{"compound": "F/a-HfO2 at 6.7 F atoms nm⁻²", "system": "N atom (bonded to O of the surface) of reacted NF3 (split into NO (with O from the slab, with no bond to the surface) and 3 × F (on Hf)), θ = 0.84 nm⁻²", "method": "r2SCAN+rVV10", "remark": "one small patch, and a learned potential made the glass; the surface is metastable, as it has a lower form; other products may be lower", "length of the N-O bond to the substrate [Å]": 1.09, "height relative to the topmost heavy atom of the surface before adsorption [Å]": -0.2}
{"compound": "bixbyite indium sesquioxide", "space_group": "Ia-3", "system": "nitrogen-gallium pair (NO–GaIn), defect charge +3, C1 point symmetry", "method": "HSE06 at r2SCAN's lattice", "N–O bond length at the defect [Å]": 1.236}